DFT results

- chalcopyrite ZnSiAs2 (space group I-42d), under -1% of biaxial strain in the (001) plane (on the ordered crystal's own axes): PBEsol cell length a 5.538 angstrom, length of lattice vector c 11.04 angstrom [expt.: unstrained ZnSiAs2 (chalcopyrite, I-42d): a = 5.59 Å]